Simulation summary

Compound	Symmetry	Case	Theory	Remark	Result
Pb-alloyed SrTiO3 perovskite with 1 Pb on the Sr sublattice per 8 formula units	-	stress-free, space group R3, pseudocubic axes a ≤ b ≤ c, single domain at 0 K and fixed strain	GGA-PBEsol	the same calculation in r2SCAN+rVV10 missed its lab check; a very soft mode makes the permittivity uncertain along one axis; the cell is polar, so this may be a frozen ferroelectric's response; omits the quantum motion that keeps real SrTiO3 non-polar	⟨ε_s⟩ 177; static ε_r (E ∥ a) 177; static permittivity ε_b 177; static permittivity parallel to the c axis 177
β-Si3N4(0001) (NH2: 6.0 nm⁻², NH: 6.0 nm⁻²)	-	band of the rock of CH3 bonded to N (the 3rd highest in wavenumber of 3 such; 2 modes per cell) at the reacting site after the step N-H* + Mo(NtBu)2(NMe2)2 → N-Mo(NtBu)2(NMe2)* + HNMe2, 1.5 nm² supercell	r2SCAN+rVV10	such values missed their lab check in r2SCAN+rVV10; the product may have lower forms	harmonic freq. (intensity-weighted avg.) 1075 cm⁻¹; harmonic wavenumber with deuterium substituted for hydrogen 830 cm⁻¹
gas-phase reaction Mo(CH2CHCH2)4 + HCl → Mo(CH2CHCH2)3Cl + CH3CHCH2	-	-	ωB97X-D3(BJ)	-	relative entropy ΔS of the singlet TS in step 2 of 2 at 298 K and 1 bar (separated reactants as zero) -119.9 J/(mol K); vibrational zero-point term in H(TS) − H(separated reactants) for elementary step 2 of 2 along the singlet route 9.4 kJ mol⁻¹
α-cristobalite SiO2(101) with 4.9 single silanols per nm²	-	O atom (in C10H26MoN3O; bonded to H and Mo; accepting 2 H bonds from O, donating an H bond to O) of the adsorbed product of the step O-Mo(NtBu)2(NMe2)* + H2O → O-Mo(NtBu)(NHtBu)(NMe2)(OH)* (earlier: Mo(NtBu)2(NMe2)2 binds at O-H and loses NMe2 as HNMe2), coverage 0.61 per nm²	r2SCAN ΔSCF on r2SCAN+rVV10 geometries	its lab check passed, but had no case like this; the product may have lower forms	binding energy E_b of the oxygen 1s level with respect to the vacuum level of the surface without adsorbates (calibrated to one measured line) 536.43 eV; O 1s CLS relative to the substrate component -1.55 eV; initial-state contribution to the O 1s core-level shift relative to the substrate peak -0.87 eV; relaxation contribution to the O 1s chemical shift with respect to the substrate peak -0.68 eV
baddeleyite (zirconia)	-	Ag(Zr), charge +2, spin 1/2, about C1 symmetry, nucleus: O with 1 Ag at 2.02 Å and 2 Zr at 2.18 to 2.26 Å, 2.63 Å from the atom with the most spin	DD-PBE0 on HSE06 geometries	a lower, rearranged state exists	isotropic ¹⁷O hyperfine constant A_iso -7.16 MHz; ¹⁷O dipolar hyperfine coupling T (A∥ = a_iso + 2T) -8.43 MHz; ¹⁷O quadrupole coupling constant -11.6 MHz; atomic spin population (Voronoi partitioning) 0.050 electrons
amorphous In-Ga-Zn oxide (In:Ga:Zn = 1:3:2)	-	O atom (bonded to 2 In and 1 Ga; 3.54 Å from the defect) at interstitial H (charge +1; as a hydroxyl; nearest metals Ga at 2.4 Å, Ga at 2.5 Å, Ga at 2.5 Å, Zn at 2.6 Å and In at 3.1 Å)	HSE06 on r2SCAN geometries	such values missed their lab check; a learned potential made the glass	C_Q (e²qQ/h) of ¹⁷O 5.18 MHz
amorphous In-Ga-Zn oxide (In:Ga:Zn = 1:1:4)	-	In atom (bonded to 5 O at 2.08 to 2.28 Å), defect-free, quenched sample 6	HSE06 on r2SCAN geometries	such values missed their lab check, which had only other elements; a learned potential made the glass	¹¹⁵In quadrupolar coupling constant C_Q 188 MHz
amorphous SiO2 on amorphous InGaZnO4 (model 2)	-	In atom (bonded to 5 O at 2.07 to 2.26 Å and 1 Cl at 2.61 Å; bonded to the added Cl; 1.8 Å into the amorphous InGaZnO4 from the interface) at an O vacancy with added 2 Cl (charge 0; 1.9 Å into the amorphous InGaZnO4 from the interface) in a stack	HSE06 ΔSCF	atoms' shifts narrowly missed their lab check; one small model of the interface; includes a wider rearrangement of the stack	In 3d core-level shift (CLS) referenced to the same atom in the defect-free cell 0.65 eV
amorphous In-Ga-Zn oxide (In:Ga:Zn = 3:1:1)	-	hydroxyl's O at interstitial H (charge +1)	HSE06 ΔSCF on r2SCAN geometries	a learned potential made the glass; without the cell's charged background, about 0.2 eV higher per unit of positive charge; some sites aren't minima in HSE06; some sites include a lasting rearrangement of the glass	mean O 1s core-level binding-energy shift over 32 sites (relative to the O mean in the defect-free film) 1.53 eV; E_b(O 1s, lowest of 32 sites) − E_b(O 1s, defect-free film mean) 0.59 eV; maximum ΔE_B(O 1s) over 32 sites, referenced to the mean for O in the defect-free film 2.05 eV; relative O 1s binding energy (O mean in the defect-free film set to zero), mean across the 5 sites with 2 In + 1 Zn coordination 1.55 eV; O 1s BE shift vs. the defect-free film's O mean (average of the 13 sites with 3 In as bonded neighbors) 1.63 eV
V_O in a-In-Sn-O (In:Sn = 5:1)	-	site-averaged	r2SCAN + transition-state theory	a learned potential made the glass; not checked against measurements	log10 k_hop(100 °C) in s⁻¹, minimum-E_m vacancy jump, vacancy charge +2 3.7; log10 k_hop(250 °C) in s⁻¹, minimum-E_m vacancy jump, vacancy charge +2 6.3; log10 k_hop(400 °C) in s⁻¹, minimum-E_m vacancy jump, vacancy charge +2 7.7
V_As–2H complex near the Al2O3/Ga-terminated GaAs(001) interface	-	d = 1.7 Å into GaAs, measured from interface 1 (Al2O3 on the upper, cation-terminated (001) face of GaAs)	HISS	one site in one model; the defect moves or rebonds away from this site; includes a wider rearrangement of the stack; the passivant doesn't stay bonded at the defect; its depth differs with its charge; not checked against measurements	energy required to remove 2 H as free atoms, with the charge staying at +3 5.03 eV; energy required to remove 2 H as free atoms, with the charge staying at +2 3.85 eV
NiSi (nickel monosilicide)	Pnma, no. 62	isolated 0.67 nm thick (010) slab, thickness: 4 atomic layers, top-side adsorbate: ordered Cl at 3.5 atoms/nm², temperature: 300 K, transport direction: [001]	RPBE on rescaled r2SCAN geometries	not checked against measurements	G_ball/W (ΔE_F = -0.2 eV) 3.47 G₀/nm; G_ball/W (ΔE_F = -0.1 eV) 3.18 G₀/nm; G_ball/W (ΔE_F = +0.1 eV) 2.90 G₀/nm; G_ball/W (ΔE_F = +0.2 eV) 3.65 G₀/nm
elementary step CH3CH(CH3)OH* → CH3CH(CH2)OH* + H* on F-covered Rh(111) with 9.9 preadsorbed F atoms per nm²	-	1.01 nm² surface supercell	harmonic transition-state theory on rev-vdW-DF2	this method missed its lab check on clean surfaces' barriers; may be too fast, as any rise to the separated fragments isn't counted	log10 of the forward rate constant in s⁻¹ at 200 °C 5.5; log10 of the forward rate constant in s⁻¹ at 300 °C 6.8; log10 of the forward rate constant in s⁻¹ at 400 °C 7.7
a-Si:H supercell of composition H12Si108 (hydrogen atomic fraction 10%)	-	reaction Si-H + HBr → Si-Br + H2 of one molecule with one Si-H bond, at one 1.5 Å bond picked as typical, with the attacked Si bonded to H at 1.50, Si at 2.38, Si at 2.39 and Si at 2.41 Å, and the leaving H to 1 Si, in the product	r2SCAN+rVV10	a learned potential made the glass	net charge on the attacked Si by Bader partitioning 0.31 e; Bader charge of the bromine from the molecule -0.66 e
defect complex of an oxygen vacancy and an added fluorine atom near the a-HfO2/a-Al2O3 heterointerface	-	within non-crystalline Al2O3, 5.0 Å from interface no. 1	HSE	one site in one model; includes a wider rearrangement of the stack; a lower state of another sort isn't counted; an unsure charge correction; a lower structure may be missing; not checked against measurements	defect passivation energy, F2 molecule reference, mid-gap Fermi level of amorphous HfO2 (negative = energy released) -4.99 eV; DFT reaction energy of HF passivation with 1/2 H2 by-product, E_F at mid-gap in amorphous HfO2 (negative values exothermic) -2.09 eV
Ti2AlN	P63/mmc, no. 194	migration of the F interstitial, (001) in-plane diffusion, highest-lying saddle configuration, fluorine neighboured by 3 Al and 1 Ti	r²SCAN	-	lower F vibrational frequency ħω normal to the jump path in a rigid host lattice 25 meV; higher F vibrational frequency ħω normal to the jump path in a rigid host lattice 44 meV
Si4O5N2 on Si(001)	-	O atom (bonded to 2 Si at 1.65 to 1.67 Å with an angle of 143°; 2.4 Å from the defect's centre; 0.4 Å into the Si from the interface) at interstitial H (charge 0; spin moment 1 μB; at the interface) in a stack	r2SCAN ΔSCF on HSE06 geometries	atoms' shifts narrowly missed their lab check; one small model of the interface; the mean of any spin-split line; atoms move off their sites; includes this model's interface dipole	O 1s CLS vs. mean BE inside defect-free a-Si4O5N2 -0.51 eV
hexagonal boron nitride	-	C(N)–O(N) complex, at the measured lattice, charge +1, spin 1/2, about Cs symmetry, nucleus: B with 2 N at 1.43 Å and 1 C at 1.52 Å, 1.52 Å from the atom with the most spin	HSE	-	¹¹B quadrupolar coupling constant C_Q 4.10 MHz; quadrupolar asymmetry parameter η_Q 0.13; atomic spin population (Voronoi partitioning) 0.025 electrons; atomic s spin population ρ_s (PAW sphere) -0.003 electrons
clean, dimer-reconstructed Si0.5Ge0.5(100) with buckled dimers in a p(2×2) cell	-	etch step SOCl2(g) → Cl (on 1 Si) + SOCl (on 1 Ge) (SOCl2 breaking its S-Cl bond), 1.22 nm² supercell	r2SCAN+rVV10	not checked against measurements; one random arrangement of the alloy	binding energy of the reactant to the surface (negative if bound) -1.15 eV; E(product) − E(separated reactants) -3.10 eV
Si (silicon)	-	N(Si)–S(Si) complex, net magnetization 0 μB (q = +1), 1 μB (q = 0)	r²SCAN	depends on the cell's size; such values missed their lab check	free-to-bound emission linewidth at 0 K (hole capture in charge state 0) 0.05 eV
interstitial oxygen near the interface between amorphous Hf0.5Zr0.5O2 and the underlying amorphous SiO2	-	1.2 Å deep in the amorphous Hf0.5Zr0.5O2 measured from interface #1, number of Zr bonds 3 for charge +1 e and 3 for charge -2 e	HSE	one site in one model; the defect moves or rebonds away from this site	total spin moment in charge state +1 1 Bohr magnetons; length of the shortest bond formed by the O atom, with Zr, charge state +1 2.010 Å; partial charge of the oxygen atom from intrinsic atomic orbitals, charge state +1 -0.77 e; largest local magnetic moment by Hirshfeld analysis, on O, charge state +1 0.75 Bohr magnetons
thermally activated ALD of HfSi on the (210) plane of HfSi terminated by silicon (cell edges a > c > b), dosing HfF4 and then SiH3N(CH3)2	-	doses: 10 Pa for 2 s then 100 Pa for 10 s, with 5 s purges	a mean-field microkinetic model on r2SCAN+rVV10//rev-vdW-DF2 (worse than guessing on published processes)	this model missed its lab check; saturation is unsure, as dense layers rebuild the surface; no growth of HfSi, with solid SiC favoured; that may be false, as this functional puts deposition too far uphill	net GPC (Hf, 400 °C) 0.00 atoms/nm²; net GPC (Si, 400 °C) 0.00 atoms/nm²
clean CoSi2(111) with the surface stacking sequence Si/Co/Si	-	Cl atom (bonded to Mo) of intact adsorbed MoOCl4, 0.91 nm⁻² coverage	r2SCAN ΔSCF on r2SCAN+rVV10 geometries	its lab check passed, but had no case like this; partly dissociated, with a bond stretched by over 18%; at best metastable, as a reacted form is lower; a charge-transfer final state, so the main line may lie higher	BE(Cl 2p3/2) relative to the Fermi edge with single-line experimental calibration 197.56 eV
polar Pca2₁ HfO2 containing La on 6.25% of cation sites together with compensating O-site vacancies on 1.56% of O sites	-	(111) film with ε_xx = ε_yy = +2% in the film plane, one Hf30La2O63 SQS supercell, homogeneous reversal, former spacer layers carrying the polarization afterwards and former polar layers acting as spacers	r2SCAN+rVV10	-	anion switching displacement relative to the cations (mean) 0.446 Å; mean effective charge of an anion over its switching displacement -1.94 e
amorphous In-Zn oxide (In:Zn = 2:1)	-	O atom (bonded to 3 In and 1 Zn at 1.95 to 2.28 Å), defect-free, quenched sample 3	r²SCAN	such values missed their lab check; a learned potential made the glass	C_Q (e²qQ/h) of ¹⁷O -1.13 MHz; η_Q 0.62
F-43m InP host with arsenic incorporated at 1.56% of the phosphorus lattice positions (3.1×10²⁰ cm⁻³)	-	periodic doping, neutral charge state, lattice vectors held at pristine r2SCAN+rVV10 values, SOC off	r²SCAN	not checked against measurements	conduction band velocity renormalization v/v_undoped at the nominal Fermi level for one electron per dopant (corrected for Brillouin-zone folding) 1; spectral weight of the unfolded conduction band at the level corresponding to one electron per dopant 100 %; contribution of arsenic orbitals to the conduction band at the hypothetical Fermi surface for one electron per dopant 0.5 %; projected weight of the undoped conduction band on the atom to be replaced, at the level one electron per dopant would reach 0.6 %
β-gallium oxide	C2/m, no. 12	Fe(Ga)–Hf(Ga) complex, lowest-energy configuration for each charge state	HSE	not checked against measurements	(+1/0) charge transition level above the VBM 3.19 eV; linear pressure coefficient of ε(+1/0) − E_VBM 18 meV/GPa; pressure dependence of the (+1/0) level depth below E_C, d(E_C − E_T)/dP 29 meV/GPa
polar Pca2₁ Hf0.5Zr0.5O2 containing Er on 6.25% of cation sites together with compensating O-site vacancies on 1.56% of O sites	-	(111) film with ε_xx = ε_yy = +2% in the film plane, one Hf15Zr15Er2O63 SQS supercell, homogeneous reversal, former spacer layers carrying the polarization afterwards and former polar layers acting as spacers	r2SCAN+rVV10	not checked against measurements	ΔE_sw (switching barrier) 28.9 meV per formula unit; ΔE between final and initial polarization states, E_final − E_initial, with dopants kept on their original sites 8.4 meV per formula unit; P_s = ΔP/2 along the c axis 43.0 μC/cm²; spontaneous polarization in the film thickness direction 24.4 μC/cm²
the aqueous cleavage of the Al-P bond of Al(OH)2(H2O)-PH2 (a cluster model of AlP) by H3PO4	-	3 further explicit waters, etchant at 1 mol/L, a path on which the metal first binds the new group	r2SCAN-D4/SMD//B3LYP-D4	this method missed its lab check; in ωB97M-V/SMD it lies below a neighboring minimum, so is no barrier from that side; includes the metal's uptake of water; the metal may hold too few waters	first transition-state free energy with respect to infinitely separated reactants (aluminum–oxygen bond formation and hydrogen transfer, 25 °C) -12.2 kJ mol⁻¹; free energy at 25 °C of the second activated complex (3 hydrogen transfers) relative to the sum of the individual reactant free energies -15.2 kJ mol⁻¹; relative Gibbs energy of TS4 (Al-P bond breaking, 25 °C, separated reactants set to zero) -101.3 kJ mol⁻¹
initially unpassivated niobium (110) surface with bromine adsorbed to an areal density of 1.1 atoms/nm²	-	surface unit cell of 0.92 nm²	RPBE//r2SCAN+rVV10	r2SCAN+rVV10 missed its lab check on level shifts	electron work function 4.24 eV; work-function difference, modified minus unmodified surface -0.14 eV
gaseous Ru(allyl)2(cod)	-	name: bis(allyl)(1,5-cyclooctadiene)ruthenium	G0W0@ωB97X-D3(BJ)//ωB97X-D3(BJ)	not checked against measurements	E_B of occupied level 1 (numbered from the HOMO, degenerate levels grouped) 7.6 eV; E_B of occupied level 2 (numbered from the HOMO, degenerate levels grouped) 7.8 eV; E_B of occupied level 3 (numbered from the HOMO, degenerate levels grouped) 7.8 eV; E_B of occupied level 4 (numbered from the HOMO, degenerate levels grouped) 8.1 eV; E_B of occupied level 5 (numbered from the HOMO, degenerate levels grouped) 8.9 eV; E_B of occupied level 6 (numbered from the HOMO, degenerate levels grouped) 9.3 eV
H-covered diamond(111)	-	reaction NH2(g) + H* → NH3(g) (abstraction by a radical) at a surface C atom, 0.88 nm² cell	HSE06-D3(BJ)//r2SCAN+rVV10	not checked against measurements	binding energy before reaction (negative if bound) -0.15 eV; E(separated products) − E(separated reactants) -0.40 eV; reaction energy to the adsorbed product state, referenced to the separated reactants, before desorption -0.63 eV; energy required to desorb the gaseous product 0.22 eV